{"formula": "Pt1 Se3 Te1 Zn3", "sg": "P4/mmm", "xc": "PET-OMat-S (machine-learned potential)", "bulk modulus [GPa]": 75}